First-principles data

compound; symmetry; case; functional; remark; result
rhombohedral lanthanum aluminum oxide; R-3c; fluorine–nitrogen complex (F(O)–N(O)), charge 0, atom: F with 2 Al at 1.96 to 2.08 Å and 4 La at 2.60 to 2.87 Å, part of the defect; DFT (r2SCAN); -; Bader charge of F (ground state) -0.91 e
baddeleyite (zirconium oxide); -; aluminum–tantalum complex (Al(Zr)–Ta(Zr)), charge +1, spin 1/2, about C1 symmetry, nucleus: O with 1 Al at 1.85 Å and 2 Zr at 2.05 to 2.17 Å, 2.67 Å from the atom with the most spin; hybrid DFT (HSE06); a lower, rearranged state exists; "isotropic ¹⁷O hyperfine coupling a -7.01 MHz; axial ¹⁷O hyperfine coupling b (A∥ = a + 2b) -6.28 MHz; quadrupole coupling eQVzz/h of ¹⁷O -1.13 MHz; field-gradient asymmetry η 0.34; net spin on the atom (in its Voronoi cell) 0.035 electrons; net s spin on the atom (in its PAW sphere) 0.001 electrons"
amorphous 4:2:3 indium-gallium-zinc oxide; -; "In atom (neighbours O at 2.09, 2.19, 2.20 and 2.30 Å; H at 1.76 Å; nearest metal Ga at 3.18 Å; 1.76 Å from the defect) at an O vacancy holding one H (charge -1; as H on metal; the missing O was bonded to 1 In, 1 Ga and 2 Zn; nearest metals Ga at 1.7 Å, Zn at 1.9 Å, Zn at 1.9 Å, In at 2.6 Å and Ga at 3.2 Å)"; HSE06 on r2SCAN geometries; "such values missed their lab check, which had only other elements; a learned potential made the glass; metals trap two of the electrons, and in HSE06 such forms are almost never as stable as charge +1"; "quadrupole coupling C_Q of ¹¹⁵In -336 MHz; field-gradient asymmetry η 0.27"
(Mg, Ta)-codoped GaN in the rocksalt structure (16.7% and 8.33% of cation sites, respectively); -; unstressed, disorder represented by a single Ga₃₆Mg₈Ta₄N₄₈ quasirandom cell; DFT-LDA; the same calculation in r2SCAN+rVV10 missed its lab check; energy relative to the wurtzite phase 514.1 meV per formula unit
WF₆ on clean GaP(110); -; molecular adsorption, coverage 0.80 nm⁻²; rev-vdW-DF2//r2SCAN+rVV10; the same calculation in r2SCAN+rVV10 missed its lab check; adsorption energy (negative if bound) -0.49 eV
Ga₂O₃ in the amorphous state; -; "O atom (bonded to 3 Ga; 3.87 Å from the defect) at interstitial H (charge -1; as a hydroxyl; nearest metals Ga at 2.4 Å, Ga at 2.5 Å, Ga at 2.6 Å, Ga at 2.6 Å and Ga at 2.9 Å)"; DFT (r2SCAN); "not checked against measurements; a learned potential made the glass; metals trap two of the electrons; includes a lasting rearrangement of the glass; without the cell's charged background, about 0.2 eV higher per unit of positive charge; with the core hole its sign may differ"; "initial-state O 1s binding-energy shift (relative to its element's mean in the defect-free film) -0.89 eV; initial-state O 1s binding-energy shift (relative to the same atom without the defect) 0.06 eV"
Sr,Nb-codoped polar orthorhombic ZrO₂ (Pca2₁) with 3.12% Sr and 6.25% Nb on the cation sites; -; stress-free, one Zr₂₉Nb₂SrO₆₄ SQS, monodomain, 1 = long axis, 3 = polarization direction with fluorite as the nonpolar reference; r2SCAN+rVV10; not checked against measurements; "elastic constant C11 352 GPa; elastic constant C22 371 GPa; elastic constant C33 355 GPa; elastic constant C23 121 GPa; elastic constant C13 103 GPa; elastic constant C12 138 GPa"
free-standing (-111) slab of monoclinic (P21/c) HfO₂ with 6 cation layers; -; 2 H₂O adsorbed per face, 2 Gd for Hf and 1 O vacancy per 44 Å² cell, dopants in the second cation layer; r2SCAN+rVV10; not checked against measurements; solution energy (taking up bixbyite Gd2O3 and giving off monoclinic HfO2) 0.539 eV per Gd
untwisted (0°) bilayer of MgCl₂ atop PtSe₂ with the bottom-to-top stacking sequence AbC BcA; -; bottom-up stacking notation, uppercase anions, strained into a commensurate 1×1 cell; optB86b-vdW; not checked against measurements; "valence band maximum relative to the vacuum above -5.598 eV; conduction band minimum relative to the vacuum above -4.301 eV"
4H-carborundum; -; oxygen–hydrogen complex (O(C)–Hᵢ), k-type C site, M = 1 μB (q = 0), M = 0 μB (q = -1), metastable structure at q = 0; DFT (r2SCAN); "one charge would lose its carrier to a band; this method missed its lab check"; "transition level above valence band (0/-1) 2.61 eV; transition level below conduction band (0/-1) 0.00 eV"
reaction Hf(N(CH3)2)4* → Hf(CH3NCH2)(N(CH3)2)3* + H* on Si-terminated HfSi(210) (axes b < c < a); -; -; optB88-vdW//rev-vdW-DF2; the same calculation in rev-vdW-DF2 missed its lab check; "activation barrier from the adsorbed reactant 0.92 eV; energy of the transition state relative to the gas-phase reactant -1.96 eV"
adsorbed Al(CH₃)₂Cl on the Al/Sc-terminated (111) surface of Al₃Sc at a cyclopentadienyl precoverage of 3.0 nm⁻²; -; cell cross-section 2.03 nm^2; RPBE//rev-vdW-DF2; "the same calculation in rev-vdW-DF2 missed its lab check on clean surfaces; the surface itself rearranges; an adsorbed state may be short-lived; may include a further rebuilding of the surface; the clean surface's cell may differ in width"; change in adsorption energy from the clean surface (positive if weaker) 0.96 eV